Computed values

compound  space group  case  functional  result
tetragonal CuAl4  No. 139  -  AM05  density of states within about 0.4 eV of the Fermi level 0.316 states/eV per atom
trigonal In2Ga6N7As  No. 156  neutral In monovacancy (VIn) (site 1 of 2), 48 atoms/cell  r²SCAN  mean outward shift of the defect site's first shell of neighbours 0.082 Å; largest shift of a host atom 0.102 Å
monoclinic Ba2SrIn2As4 (010)  No. 12  d_slab = 6.5 Å  HSE  electron affinity 2.96 eV
monoclinic Hf2Ti3VN6  No. 6  O dopant on a N site (O_N) (next to 2 Hf, 2 Ti and 2 V), 1 of 12 replaced  r²SCAN  substitution energy -1.75 eV